DFT results

When La5ScRh2Zn4 (I4mm) is calculated with WC (remark: doubtful: it includes the strain energy of another functional's geometry), the mixing energy relative to Sc<sub>3</sub>RhZn<sub>2</sub> and La<sub>3</sub>RhZn<sub>2</sub> in the P4/mmm structure is 30.15 meV per atom.